formula	symmetry	functional	result
Rb3Mg2PuCl9	P-3m1	r2SCAN+U	m(Pu) 5.45 Bohr magnetons
Mg2ZrZn6	P6/mmm	r2SCAN meta-GGA	11 component of the elastic stiffness tensor in Voigt notation 159 GPa; 12 component of the elastic stiffness tensor in Voigt notation 53.7 GPa; 13 component of the elastic stiffness tensor in Voigt notation 48.3 GPa; 33 component of the elastic stiffness tensor in Voigt notation 109 GPa; 44 component of the elastic stiffness tensor in Voigt notation 28.8 GPa